[11̄0]-axis Σ11 (113) symmetric tilt CSL boundary with tungsten solute atoms in body-centred cubic molybdenum, boundary loaded with 1.01 solute atoms per nm² by r²SCAN (remark: this method missed its lab check; the solute's site lies off the boundary plane) → E_seg at the most stable site (reference: most stable site in bulk Mo, negative = bound) 0.01 eV